{"compound": "gas-phase ion-pair formation e⁻ + SiH2(OiPr) → SiH2⁻ + OiPr⁺ (rearranged) + e⁻", "method": "B2GP-PLYP-D3(BJ)//ωB97X-D3(BJ)", "remark": "not checked against measurements", "0 K thermochemical threshold energy [eV]": 8.46}